DFT results

Within r2SCAN, fluorine incorporated in place of oxygen in a low-density amorphous InGaZnO4 network (mass density 5.53 g/cm³) (remark: a learned potential made the glass; not checked against measurements; some of the neutral vacancies are shallow in r2SCAN, and may ionise in a larger cell) is found to have a standard deviation over sites of the Fermi level, counted upwards from the conduction band minimum, at which the ion takes two electrons and parts into a neutral O vacancy and a distant ion (charge +1) of 0.16 eV.